DFT results

r2SCAN gives CrNi6Pt2 intermetallic [C2/m, monoclinic] a N(E_F) including spin-orbit coupling of 0.96 per eV per atom and an E_coh (SOC) of 4.65 eV atom⁻¹.